compound; case; theory; remark; result
bilayer of GaSe-type GaInSe2 (Se-In-Ga-Se from the bottom) on ZrSe2 in AbC CaaC stacking; stacking listed bottom to top, anions in uppercase, layers strained to a common in-plane lattice constant; LDA; not checked against measurements; "energy relative to AbC AbbA stacking 74.61 meV per unit cell; distance from the top atomic plane of the lower layer to the bottom atomic plane of the upper layer 3.526 angstrom; change in electrostatic potential from the bottom vacuum to the top vacuum 412.5 mV"
bilayer of GaSe-type Ga2SSe (Se-Ga-Ga-S from the bottom) on HfS2 midway between AbC AbbA and AbC BccB stacking; stacking listed bottom to top, anions in uppercase, layers strained to a common in-plane lattice constant; HSE06-D3(BJ) on r²SCAN+rVV10 geometries; "not checked against measurements; sensitive to the layer spacing, which this method didn't relax"; energy relative to AbC AbbA stacking 26.54 meV per unit cell
bilayer of GaSe-type Ga2SeTe (Te-Ga-Ga-Se from the bottom) on ZrSe2 with its upper layer shifted 7/12 of the cell's long diagonal from AbC CaaC stacking; bottom-up site labels, anion sites upper case, layers lattice-matched by strain, AbC AbbA located at 1/3; r²SCAN+rVV10; "not checked against measurements; rough, as the gap is nearly or fully closed"; "energy relative to AbC AbbA stacking 18.79 meV per unit cell; distance from the top atomic plane of the lower layer to the bottom atomic plane of the upper layer 3.445 angstrom; change in electrostatic potential from the bottom vacuum to the top vacuum -252.1 mV"
parallel bilayer of GaSe-type InS on ZrSe2 midway between AbC AbbA and AbC BccB stacking; stacking listed bottom to top, anions in uppercase, layers strained to a common in-plane lattice constant; optB86b-vdW; "not checked against measurements; sensitive to the choice of valence shells"; "energy relative to AbC AbbA stacking 26.37 meV per unit cell; distance from the top atomic plane of the lower layer to the bottom atomic plane of the upper layer 3.122 angstrom"
a parallel bilayer of GaSe-type AlSe on HfSe2 in AbC CaaC stacking; sites lettered from the bottom, anions in capitals, strained to a common lattice; rev-vdW-DF2; "not checked against measurements; sensitive to the choice of valence shells"; "energy relative to AbC AbbA stacking 76.06 meV per unit cell; distance from the top atomic plane of the lower layer to the bottom atomic plane of the upper layer 3.735 angstrom"
a bilayer of GaSe-type GaInS2 (S-Ga-In-S from the bottom) on HfSe2 midway between AbC AbbA and AbC BccB stacking; sites lettered from the bottom, anions in capitals, strained to a common lattice; r²SCAN+rVV10; not checked against measurements; "energy relative to AbC AbbA stacking 21.97 meV per unit cell; distance from the top atomic plane of the lower layer to the bottom atomic plane of the upper layer 3.266 angstrom; change in electrostatic potential from the bottom vacuum to the top vacuum -357.8 mV"